DFT results

- PtNi3 (Pnma): r²SCAN V/N 12 A^3/atom
- Ni5La2C3 (P4/mbm): r2SCAN+rVV10 magnetic moment 0.0 μB per atom
- CsReF4 (I4/mcm): r2SCAN+rVV10 maximum altermagnetic spin splitting 0.09 eV, mean altermagnetic band splitting 0.019 eV, energy of the lowest non-altermagnetic order relative to the lowest altermagnetic order 0.0 meV per magnetic atom
- Ga2BeMgTe5 (P1): r²SCAN enthalpy of formation -0.5 eV/atom
- Ag3Sr2BaP3 (P-62m): r²SCAN ρ 5.48 g cm⁻³, energy relative to the most stable decomposition products 45 meV/atom, energy of cohesion 3.56 eV/atom
- Ni2Cu3S12 (P2/m): r2SCAN+rVV10 V/N 17 A^3/atom
- PtCr3N (P-4m2): r²SCAN ρ 9.80 g cm⁻³, energy relative to the most stable decomposition products 18 meV/atom, energy of cohesion 4.70 eV/atom, N(EF) 0.74 per eV per atom
- Mg4Sm5N7S4 (P4/mmm): r2SCAN+rVV10 ρ 5.29 g cm⁻³, energy relative to the most stable decomposition products 57 meV/atom
- MgFeNi6C (F-43m): r²SCAN magnetic moment 0.6 μB per atom
- KZn4As3 (R-3m): r2SCAN+rVV10 magnetic moment 0.0 μB per atom
- magnesium fluosilicate (P312): r²SCAN ρ 3.37 g cm⁻³, energy relative to the most stable decomposition products 32 meV/atom, energy of cohesion 5.04 eV/atom
- Zr2IBr3 (R3): r2SCAN+rVV10 enthalpy of formation -1.3 eV/atom